Computed values

wurtzite AlN [P63mc], As on Al's site, charge 0, atom: As with 3 N at 1.93 to 1.94 Å, part of the defect
functional: r2SCAN
ground-state partial charge on arsenic from Bader analysis: 1.26 e

metallic silver [Fm-3m], substitutional As on the Ag site at the (111) intrinsic stacking fault
functional: r²SCAN (VASP)
Bader charge on As at the site closest to the fault plane: -0.3 e
minimum As–Ag separation for the site nearest the fault plane: 2.915 Å
distance of the As atom from its nominal position when occupying the site nearest the fault plane: 0.00 Å
arsenic Bader net charge away from the fault (bulk-like site): -0.3 e
smallest arsenic–silver separation well away from the fault: 2.916 Å
distance of the As atom from its ideal site in the bulk-like region far from the fault: 0.00 Å

zinc-blende gallium monoarsenide, O_{i}, in the q = 0 charge state
functional: r2SCAN
net Bader charge of one arsenic atom located 1.8 Å from the centre of the defect: 0.17 e
net Bader charge of one gallium atom located 1.8 Å from the centre of the defect: 0.94 e
net Bader charge of one arsenic atom located 2.9 Å from the centre of the defect: -0.63 e
net Bader charge of one gallium atom located 3.0 Å from the centre of the defect: 0.67 e
net Bader charge of one gallium atom located 3.1 Å from the centre of the defect: 0.66 e
average net Bader charge of 2 arsenic atoms at a distance of 3.5 Å from the defect centre: -0.66 e

CuAu-type As2GaIn, As_{In}, net charge +2 e, In/Ga ordering on alternate (001) planes, unlike the near-random real alloy
functional: r2SCAN
net Bader charge of one arsenic atom located 0.0 Å from the centre of the defect: 0.07 e
average net Bader charge of 4 arsenic atoms at a distance of 2.5 Å from the defect centre: -0.43 e
average net Bader charge of 4 indium atoms at a distance of 4.2 Å from the defect centre: 0.70 e
average net Bader charge of 7 gallium atoms at a distance of 4.2 Å from the defect centre: 0.67 e

InN [P63mc], As on N's site at the I2 stacking fault on (0001), charge 0
functional: r2SCAN
Bader charge on As at the site closest to the fault plane: -0.98 e
nearest-neighbor distance of As on the site nearest the fault plane: 2.492 Å
arsenic Bader net charge away from the fault (bulk-like site): -1.01 e
shortest interatomic distance to As at a site far from the fault: 2.491 Å
relaxation volume far from the fault: 18.9 Å3

clean Ru(0001), As atom (bonded to 3 H, and to Ru of the surface) of intact adsorbed AsH3, adsorbed at an areal density of 0.99/nm²
functional: r²SCAN on r²SCAN+rVV10 geometries
remark: at best metastable, as a reacted form is lower
initial-state Bader charge of As (no core hole): 0.79 e
As Bader charge (core-hole state, incl. hole charge): 0.46 e
number of electrons gained by the adsorbate on core-hole formation from Bader analysis, which overestimates the charge transfer: 0.74

low quartz (silicon(IV) oxide), Mg_{Si}-As_{Si} complex, charge -1, atom: As with 4 O at 1.62 to 1.71 Å, part of the defect
functional: r2SCAN
ground-state partial charge on arsenic from Bader analysis: 2.77 e

beta-gallium sesquioxide, As_{O}, charge -1, on the O site with 3 Ga at 1.84 to 1.94 Å, atom: As with 5 Ga at 2.25 to 2.73 Å and 4 O at 2.82 to 2.85 Å, part of the defect
functional: r2SCAN
ground-state partial charge on arsenic from Bader analysis: -0.85 e

elemental silicon [Fd-3m], substitutional As on the Si site at the (111) intrinsic stacking fault, in the q = +1 charge state
functional: r²SCAN (VASP)
Bader charge on As at the site closest to the fault plane: -1.1 e
minimum As–Si separation for the site nearest the fault plane: 2.423 Å
distance of the As atom from its nominal position when occupying the site nearest the fault plane: 0.00 Å
arsenic Bader net charge away from the fault (bulk-like site): -1.1 e
smallest arsenic–silicon separation well away from the fault: 2.422 Å
distance of the As atom from its ideal site in the bulk-like region far from the fault: 0.00 Å

gallium mononitride [P6_3mc], arsenic on the nitrogen site at the (10-10) inversion domain boundary (IDB*), in the q = 0 charge state
functional: r2SCAN
Bader charge on As at the site closest to the fault plane: -1.07 e
nearest-neighbor distance of As on the site nearest the fault plane: 2.233 Å
arsenic Bader net charge away from the fault (bulk-like site): -1.02 e
shortest interatomic distance to As at a site far from the fault: 2.247 Å
relaxation volume far from the fault: 17.3 Å3

cobalt metal [P6_3/mmc], decohesion at a (0001) layer of arsenic atoms substituting for cobalt, 1 As per 4 primitive in-plane unit cells (planar density 4.78 × 10¹⁴ cm⁻²), electrically neutral cell, fracture plane between layers 1.98 Å apart, As inside the crystal before fracture
functional: PBEsol
Bader charge on As: -0.16 e
shortest arsenic-cobalt distance: 2.457 Å
As site moment, m(As): 0.07 Bohr magnetons
expansion perpendicular to the sheet: 0.06 Å

SiC [F-43m], As on C's site at the extrinsic stacking fault on (111), charge +1
functional: r2SCAN
Bader charge on As at the site closest to the fault plane: -2.03 e
nearest-neighbor distance of As on the site nearest the fault plane: 2.196 Å
arsenic Bader net charge away from the fault (bulk-like site): -2.02 e
shortest interatomic distance to As at a site far from the fault: 2.192 Å

wurtzite ZnO [P63mc], As on O's site, charge -1, atom: As with 4 Zn at 2.28 to 2.29 Å, part of the defect
functional: r2SCAN
ground-state partial charge on arsenic from Bader analysis: -0.87 e

bare NiAl(110), As atom (bonded to 3 H, and to Ni of the surface) of intact adsorbed AsH3, coverage 1.08 per nm²
functional: r²SCAN on r²SCAN+rVV10 geometries
remark: at best metastable, as a reacted form is lower
initial-state Bader charge of As (no core hole): 0.75 e
As Bader charge (core-hole state, incl. hole charge): 0.45 e
number of electrons gained by the adsorbate on core-hole formation from Bader analysis, which overestimates the charge transfer: 0.74

boron nitride [F-43m], As solute atom at an N lattice site, coherent TB on (111),, ortho-twin, in the 0 charge state
functional: r2SCAN
Bader charge on As at the site closest to the fault plane: -1.01 e
nearest-neighbor distance of As on the site nearest the fault plane: 1.819 Å
arsenic Bader net charge away from the fault (bulk-like site): -1.05 e
shortest interatomic distance to As at a site far from the fault: 1.817 Å
relaxation volume far from the fault: 13.5 Å3

copper [Fm-3m], decohesion at a (111) layer of arsenic atoms substituting for copper, arsenic sheet concentration 4.52/nm², equivalent to 1 in every 4 primitive planar cells, neutral supercell, split at an interlayer distance of 2.06 Å and then relaxed, As on the exposed face
functional: r2SCAN
Bader charge on As: -0.39 e
shortest arsenic-copper distance: 2.542 Å
As height above the topmost host atom: 0.28 Å